First-principles data

crystal & case & functional & remark & result \\
\hline
bare a-InGaZnO$_{4}$ & surface O atom (bonded to Ga and 2 In; 2.9 Å below the adsorbate-free surface's top heavy atom) beside reacted InEt3 (split into C4H10In (on O) and C2H5 (on In)), adsorption density 0.86 nm⁻² & r2SCAN ΔSCF on r2SCAN+rVV10 geometries & its lab check passed, but had no case like this; one small patch, and a learned potential made the glass; other products may be lower & core-level O 1s binding energy (from the vacuum level of the adsorbate-free surface, calibrated to one measured line) 535.94 eV; core-level O 1s binding-energy shift (relative to the substrate's own line) -0.10 eV; initial-state part of the O 1s shift (relative to the substrate's own line) 0.08 eV; final-state (screening) part of the O 1s shift (relative to the substrate's own line) -0.18 eV \\
Si(100)-(2×1), with one H on each dimer atom & reaction Ru(dmbd)(CO)3 → Ru(dmbd)(CO)2* + CO (Ru(dmbd)(CO)3 = tricarbonyl(2,3-dimethylbutadiene)ruthenium), 1.18 nm² cell, gas at 10 Pa & transition-state theory on HSE06-D3(BJ)//r2SCAN+rVV10 & r2SCAN+rVV10 missed its lab check on sticking probabilities; with estimated vibrations & log10 of the net rate per site in s⁻¹, ignoring competing reactions (150 °C) -12.2; log10 of the net rate per site in s⁻¹, ignoring competing reactions (250 °C) -9.9; log10 of the net rate per site in s⁻¹, ignoring competing reactions (350 °C) -8.3; log10 of the net rate per site in s⁻¹, ignoring competing reactions (450 °C) -7.1 \\